As1 Cu3 P1 (space group P-6m2), at 8 GPa by DFT-PBE → atomic volume 16 Å^3/atom